VMgO2 [Fd-3m]
functional: r2SCAN+U
largest atomic magnetic moment: 2.19 μ_B
μ0M: 0.00 T
energetic preference for ferromagnetism over the lowest-lying alternative ordering: -241 meV per magnetic atom